Computed values

Compound; Space group; System; Method; Remark; Result; experiment
ordered Ba0.5Ca0.5Rh2; F-43m; -; PBE; -; theoretical E_g 0.00 eV; -
ThO2; Fm-3m; (110) surface; r2SCAN; -; "ionisation potential (IP) with the slab's exchange-correlation functional 5.01 eV; electron affinity calculated with the slab's functional 0.08 eV"; -
BaRh2B2; Fddd; (101) surface plane; r2SCAN; -; WF 3.22 eV; -
LaPt4In; F-43m; -; r²SCAN+rVV10; -; ΔH_f -0.89 eV/atom; -
Na4BaO3; R-3; -; r2SCAN; -; volume per atom 15.9 Å3/atom; -
Na2Au; I4/mcm; (110) surface plane; RPBE; -; "dissociative adsorption barrier of gas-phase NH3 (RPBE) 0.91 eV; dissociation barrier of adsorbed NH3 (RPBE) 1.31 eV; transition-state energy E_TS for dissociative adsorption of NH3 with the RPBE functional 0.91 eV; adsorption energy of intact NH3 (RPBE) -0.40 eV; RPBE dissociative adsorption energy of NH3 (adjacent fragments) 0.28 eV"; -
Pt17Ag4Ge3; P-1; (001) surface; RPBE; -; "E_ads(O) from RPBE 2.32 eV; ΔE_ads(OOH) at the RPBE level 4.30 eV; difference in adsorption energy (O minus OOH) calculated with the RPBE functional -1.98 eV"; -
Zn3As2O6; Pbam; -; r²SCAN+rVV10; -; ΔH_f -1.53 eV/atom; -
YRuSi; Pnma; (101) surface; PET-MAD, on structures that it relaxed and DFT didn't; on (101), nearest to Ru and Si; "MLIP activation barrier E_a for dissociation of adsorbed N2 at MLIP-optimized geometries 1.27 eV; N2 dissociation TS energy from a machine-learning potential on structures it optimized -0.02 eV; E_ads(dissociated N2, adjacent fragments, MLIP//MLIP) -0.73 eV"; -
PaO2F; P-3m1; (10-10) surface; PBE; -; surface energy σ 0.53 J/m^2; -
Ir3Ta (L12) at Ta richness 0.35; -; -; PBE; -; "surface energy (mean) 2.84 J/m^2; work-function variation 220 meV"; -
Te3I; R-3m; -; rev-vdW-DF2; -; ΔH_f 0.05 eV/atom; -
NbSiP; P4/nmm; -; r2SCAN; -; volume per atom 15.2 Å3/atom; -
O-doped Al48N48; -; -; VASP (PBEsol, Makov-Payne); -; "ε(+/−) depth 0.0798 eV; effective correlation energy U_eff -0.0428 eV; optical ionization energy 1.75 eV"; -
diamond (C) synthesized at 1700 °C with boron doping at a level of 10^19 cm⁻³; -; -; VASP (PBEsol with hybrid band edges); -; "log10 p (cm^-3) 16.64; dopant chemical potential relative to saturation -0.515 eV"; -
MoGe2; Pnma; (101) surface; r2SCAN; -; surface energy σ 1.83 J/m^2; -
BiMn2O6; P-31m; neutral O vacancy; r²SCAN+U; -; change in net magnetic moment per vacancy 0.58 Bohr magnetons; -
PdBi; P63/mmc; (10-12) surface; PBE; -; surface energy σ 0.68 J/m^2; -
Rh3Cd2Ge; P-3m1; -; r2SCAN; -; "crystallographic density D_x 10.93 g/cm³; energy relative to the most stable decomposition products 43 meV atom⁻¹; cohesive energy per atom 4.00 eV/atom; DOS at the Fermi level 0.19 per eV per atom"; -
CuGaSe2 with 10^19 magnesium dopant atoms per cubic centimetre, synthesized at 400 °C with the anion share set to 1 and the copper share to 1; -; -; our DFT code (r²SCAN); -; "E_A − E_V 0.0408 eV; log10 of the compensating charge concentration in cm⁻³ 17.38"; -
GaSb:Zn (N_Zn = 10^19.4 cm⁻³, T_growth = 700 °C, anion share = 0.65); -; -; VASP (PBEsol with hybrid band edges); in holes, at the solubility limit; base-10 logarithm of the doping limit per cm³ 20.38; -
WB4; P63/mmc; (10-13) surface plane; r2SCAN; -; WF 4.63 eV; -
Rh3Ge7; Im-3m; interstitial H; r2SCAN; -; "binding energy of a single interstitial H atom -0.99 eV; relaxation volume Ω_rel of an interstitial hydrogen atom 6.4 Å3; change in total magnetic moment of the cell on adding one H atom 0.00 Bohr magnetons"; -
ZrGa2; P4/nmm; (112) surface plane; r2SCAN; -; WF 3.69 eV; -
NiO2; P-3m1; -; PBE; -; net magnetic moment μ 0.00 μB per atom; -
L21 Cu2MnAl; -; -; r2SCAN; -; "crystallographic density D_x 6.74 g/cm³; energy relative to the most stable decomposition products -5 meV atom⁻¹; cohesive energy per atom 3.88 eV/atom; DOS at the Fermi level 0.30 per eV per atom"; density = 6.55 g/cm³ (bcc, 298 K)
NaHf4P5; C2/m; (31-2) surface plane; r2SCAN; -; surface energy σ 0.75 J/m^2; -
Ba–S pair in Al6Ga30N36; -; -; HSE06 level and multiphonon plus radiative capture, with detailed balance; -; temperature of the DLTS peak 634 K; -
LiCuSnF6; P312; -; r2SCAN; -; ΔH_f -2.47 eV/atom; -
Ru: the Ru(0001) surface with 3 N and 3 H added, and 1 Ru removed, structure 2b33dc; -; -; r2SCAN; -; E − E_start -0.99 eV; -
CuBe2GaSe4; I-42m; -; HSE06+D3; -; ΔH_f -0.74 eV/atom; -
MgNi2Ga; Fm-3m; -; r2SCAN; -; ΔH_f -0.30 eV/atom; -